compound; space group; theory; result
C2H3K2O5P; P21/c, #14; r2SCAN+rVV10; "energy above the convex hull 105 meV/atom; energy of cohesion 4.76 eV/atom; calculated density 2.30 g/cm^3"
PbCrAsO6; P312; r2SCAN+U; "energy above the convex hull 93 meV/atom; calculated density 6.38 g/cm^3; formation enthalpy with spin-orbit coupling -1.525 eV/atom"
Cs2LiPuBr6; P-3m1, #164; r2SCAN+rVV10; electron effective mass in the ab plane 37 mₑ
CoC4O4·4H2O; C2/c, #15; r2SCAN+U+rVV10; "electric field gradient V_zz at Co 10.5 ×10²¹ V/m²; asymmetry parameter of the electric field gradient at Co 0.60; Co NQCC (absolute value) 107 MHz; frequency of the uppermost Co NQR line 22.1 MHz"
C14H13NO; Pc, #7; r2SCAN+rVV10; "electric field gradient V_zz at O 14.2 ×10²¹ V/m²; asymmetry parameter of the electric field gradient at O 0.70; O NQCC (absolute value) 8.79 MHz; frequency of the uppermost O NQR line 2.45 MHz; electric field gradient V_zz at N -7.57 ×10²¹ V/m²; asymmetry parameter of the electric field gradient at N 0.29"
Zr12TaIn3; P4/mmm, #123; DFT-r2SCAN; "electric field gradient V_zz at Ta -15.2 ×10²¹ V/m²; asymmetry parameter of the electric field gradient at Ta 0.00; Ta NQCC (absolute value) 1164 MHz; frequency of the uppermost Ta NQR line 249 MHz"
TiSnSe4; C2/m, #12; r2SCAN+rVV10; bulk elastic modulus 34 GPa
Rb2AcUS4; P2/m; DFT-HSE06; computed minimum direct band gap 1.00 eV
Sr2MgPt4Sb3; P-4m2; DFT-r2SCAN; "avg. Bader charge (Sr) 1.44 e; avg. Bader charge (Mg) 1.55 e; avg. Bader charge (Pt) -1.29 e; avg. Bader charge (Sb) 0.25 e"
WMoO6; P21/c, #14; r2SCAN shifted to the HSE06 gap; "computed E_onset − E_g 0.34 eV; lowest photon energy with direct absorption coefficient α_dir ≥ 10 μm⁻¹ 2.46 eV; α_direct at λ = 589 nm 1.7 per μm; photovoltaic efficiency limit of a 0.5 μm film from direct optical transitions 18.7 %"
CeCuOS; P4/nmm, #129; r2SCAN shifted to the HSE06 gap; "refractive index for 589 nm light polarised normal to the c axis 2.58; refractive index at 589 nm for light polarized along c 2.46"
SrC8; P6/mmm; DFT-r2SCAN; "plasma energy 5.14 eV; rms Fermi velocity ⟨v_F²⟩^(1/2) 7.32 ×10⁵ m/s; product of resistivity and mean free path 14.9 ×10⁻¹⁶ Ω m²; minimum plasma frequency 1.67 eV; maximum Drude plasma frequency 6.19 eV; product of resistivity and electron mean free path along the most favourable axis 10.6 ×10⁻¹⁶ Ω m²"